Computed values

r²SCAN+SOC gives Au₅AgSb (gold silver antimonide) [P4/mmm] a near-Fermi-level density of states (DOS, window half-width ≈ 0.4 eV) of 0.358 states/eV per atom.